Formula & Space group & Functional & Remark & Average electron effective mass [m_0] \\
\hline
Li$_{4}$YLu$_{3}$Pt$_{4}$Ge$_{4}$ & P$\bar{4}$3m & PBEsol & doubtful: two programs disagree under PBEsol & 0.29 \\
Cd$_{3}$Zn$_{2}$SeTe$_{4}$ & R3m & r2SCAN & - & 0.10 \\
Mg4SnGeO8 & F-43m & TM & - & 0.30 \\
MgCd$_{4}$S$_{3}$Te$_{2}$ & I$\bar{4}$m2 & r2SCAN & - & 0.16 \\
BaCaAs2 & P-6m2 & HSE06 & - & 0.21 \\
MnAlSi & Pnma & PBEsol+SOC & doubtful & 1.25 \\
orthorhombic SrZrO$_{3}$ & Pnma & LDA & - & 0.67 \\
Y$_{3}$SbO$_{6}$ & R$\bar{3}$ & PBEsol & - & 2.73 \\
Y$_{2}$CBr$_{2}$ & R$\bar{3}$m & rVV10 & - & 0.52 \\
Zr$_{3}$Pd$_{3}$PtAs$_{4}$ & Cm & r2SCAN & - & 0.46 \\
CdHgTe2 & P21/c & rVV10 & - & 0.20 \\
Ba$_{2}$Ca$_{2}$SbBiS & I4mm & rSCAN & - & 0.22 \\